Simulation summary

Within r2SCAN, MoPt6Al (P4/mmm) is found to have an optical absorption per unit volume of a small spherical particle in water between 400 and 700 nm of 8.3 μm²/μm³ and an optical absorption per unit volume of a small spherical particle in water between 700 and 1350 nm of 3.1 μm²/μm³.
Within r2SCAN+rVV10, BiCa3Te4 (I4/mmm, No. 139) is found to have an elastic constant C11 of 94.8 GPa, an elastic constant C12 of 25.5 GPa, an elastic constant C13 of 11.6 GPa, an elastic constant C33 of 114 GPa, an elastic constant C44 of 14.0 GPa and an elastic constant C66 of 11.5 GPa.
SmPrNBr3 (C2/m, No. 12) was studied in r2SCAN+rVV10, where its Sm–N nearest-neighbor distance equals 2.29 Å, its Pr–N nearest-neighbor distance equals 2.44 Å, its Sm–Br nearest-neighbor distance equals 2.95 Å and its Pr–Br nearest-neighbor distance equals 3.02 Å.
Within r2SCAN, Al3Pd4Mg (P4/mmm, No. 123) is found to have a shear modulus μ of 54.0 GPa, a modulus of elasticity of 145 GPa, a negative ratio of transverse to axial strain of 0.34, a density of 7.59 g/cm³, an incompressibility K of 150 GPa and an A_U of 1.6.
BiGa2In9 (P4/mmm, No. 123) was studied in r2SCAN, where its worst-axis ρ_0λ equals 11.0 ×10⁻¹⁶ Ω m².
Within r2SCAN, Mg2La3Sb3O14 (R-3m, No. 166) is found to have a principal component of the electric field gradient at the lanthanum site of -9.74 ×10²¹ V/m², a η of the EFG at La of 0.85, a magnitude of C_Q(La) of 48.5 MHz, a highest zero-field quadrupole resonance frequency of the La nuclei of 9.60 MHz, a principal component of the electric field gradient at the antimony site of -15.9 ×10²¹ V/m² and a η of the EFG at Sb of 0.07.
Within r2SCAN, ReDyBa2O6 (Fm-3m, No. 225) is found to have a Re-site m_spin magnitude (incl. SOC, excl. 4f moments) of 0.85 Bohr magnetons.
BiTl3Cl6 (P4_2/m, No. 84) was studied in r2SCAN+rVV10 shifted to the HSE06 gap, where its zero-frequency electronic refractive index equals 2.16, its optical permittivity ε_opt equals 4.66, its RI at 589 nm equals 2.25, its Δn(λ → ∞) equals 0.033, its birefringence value (Δn) at λ = 589 nm equals 0.036 and its V-number equals 16.
ordered Hf0.75Zr0.25Co (R-3m, No. 166) was studied in r2SCAN, where its Hf–Co nearest-neighbor distance equals 2.73 Å and its Zr–Co nearest-neighbor distance equals 2.76 Å.
Within HSE06, InMn2Rb3Cl9 (P-3m1, No. 164) is found to have a calculated E_gap of 0.3 eV.
Co2FeCr (P4/mmm, No. 123) was studied in r2SCAN, where its shear modulus μ equals 101 GPa, its modulus of elasticity equals 251 GPa, its negative ratio of transverse to axial strain equals 0.24, its density equals 8.21 g/cm³, its incompressibility K equals 162 GPa and its A_U equals 1.7.
Eu2CsCl6 (P-31m, No. 162) was studied in r2SCAN+rVV10, where its calculated band gap of the insulating spin channel equals 6.30 eV.
Within r2SCAN+rVV10, C3H18ClLaNO13P3 (Cc, No. 9) is found to have a bulk elastic modulus of 30 GPa.
Within r2SCAN, Ti2CrAu (P4/mmm) is found to have a reflectivity for light of wavelength 450 nm of 54 %, a reflectivity for light of wavelength 550 nm of 52 %, a reflectivity for light of wavelength 633 nm of 50 % and a reflectivity for light of wavelength 650 nm of 51 %.
Within r2SCAN, PdNi2Nb2 (P4/mbm, No. 127) is found to have a mean Nb Bader volume of 13.4 Å^3, a mean Ni Bader volume of 13.5 Å^3 and a mean Pd Bader volume of 18.3 Å^3.
Al8Pt (I4/mmm, No. 139) was studied in r2SCAN, where its absorptive part of the interband relative permittivity at 3 eV equals 15 and its absorptive part of the interband relative permittivity at 5 eV equals 4.7.
Cr5Se8 (C2/m, No. 12) was studied in r2SCAN, where its shear modulus μ equals 24.9 GPa, its modulus of elasticity equals 62.4 GPa, its negative ratio of transverse to axial strain equals 0.25, its density equals 4.96 g/cm³, its incompressibility K equals 40.4 GPa and its A_U equals 0.42.
SnSc3 (P6_3/mmc, No. 194) was studied in r2SCAN, where its average volume per atom equals 23 A^3/atom.
Ni2HoP2 (I4/mmm, No. 139) was studied in r2SCAN, where its formation enthalpy equals -1.1 eV/atom.
RbBrCl4 (P-1, No. 2) was studied in r2SCAN+rVV10, where its formation enthalpy equals -0.9 eV/atom.
Pd5Pt5Al2 (C2/m) was studied in r2SCAN, where its bare Drude plasma energy equals 4.46 eV, its lowest bare plasma energy over all polarisations equals 2.98 eV, its localized surface plasmon resonance quality factor −ε_1/ε_2 at 633 nm equals 0.65, its solar energy absorption of an opaque layer equals 30 %, its daylight transmittance of a 10 nm film equals 23 % and its spectral width of the indefinite-permittivity range equals 0.00 eV.
Within r2SCAN+rVV10, OsNaH2Br8 (C2/m, No. 12) is found to have a mean Na Bader volume of 9.5 Å^3, a mean Os Bader volume of 14.8 Å^3, a mean H Bader volume of 4.9 Å^3 and a mean Br Bader volume of 35.6 Å^3.
Within r2SCAN shifted to the HSE06 gap, ThCrSrN4 (P2_1/m, No. 11) is found to have a n(589 nm) nearly ⊥ ab of 2.57, a RI at 589 nm (along b) of 2.67 and a refractive index n at 4° from [100] (λ = 589 nm) of 2.88.
Within r2SCAN, AlCuCoZr (F-43m, No. 216) is found to have a bulk elastic modulus of 140 GPa.
HgTiCl3 (P-1) was studied in r2SCAN+U+rVV10, where its electron band mass equals 12.00 m_0.
Sr2HgO2I2 (C2/m) was studied in r2SCAN+rVV10 shifted to the HSE06 gap, where its direct absorption onset at α = 1 μm⁻¹ equals 4.38 eV, its calculated onset–gap separation (E_onset − E_gap) equals 0.54 eV, its direct absorption onset at α = 10 μm⁻¹ equals 4.86 eV, its 589 nm absorption coefficient due to k-conserving transitions equals 0.00 per μm and its limiting efficiency of a 0.5-micrometre-thick solar cell based on the direct absorption spectrum equals 0.0 %.
AgCu2GaTe4 (I-42m) was studied in r2SCAN+rVV10, where its number of electrons in occupied 4p states per Ga atom equals 1.9, its number of electrons in occupied 5s states per Te atom equals 1.8, its barycentre of the filled part of the Te 5s band referenced to the Fermi energy equals -11.34 eV, its number of electrons in occupied 5p states per Te atom equals 4.5 and its barycentre of the filled part of the Te 5p band referenced to the Fermi energy equals -2.79 eV.
ZnAg2O2 (P4_32_12, No. 96) was studied in r2SCAN, where its bulk elastic modulus equals 106 GPa.
Ni4ScB4 (P4_2/nmc, No. 137) was studied in r2SCAN, where its optical absorption per unit volume of a small spherical particle in water between 400 and 700 nm equals 21 μm²/μm³ and its optical absorption per unit volume of a small spherical particle in water between 700 and 1350 nm equals 5.9 μm²/μm³.
Ga10PdBa2 (I4/mmm, No. 139) was studied in r2SCAN, where its average partial charge on barium by Bader partitioning equals 1.19 e, its average partial charge on palladium by Bader partitioning equals -0.89 e and its average partial charge on gallium by Bader partitioning equals -0.15 e.
RhCa4 (I4_1/amd, No. 141) was studied in r2SCAN, where its bare Drude plasma energy equals 2.80 eV, its lowest bare plasma energy over all polarisations equals 2.62 eV, its lowest plasmon energy ħω_pl equals 6.22 eV, its localized surface plasmon resonance quality factor −ε_1/ε_2 at 633 nm equals 0.82, its solar energy absorption of an opaque layer equals 37 % and its daylight transmittance of a 10 nm film equals 52 %.
Within r2SCAN, Zn2Ca2Ge3 (Cmcm, No. 63) is found to have a formation enthalpy of -0.5 eV/atom.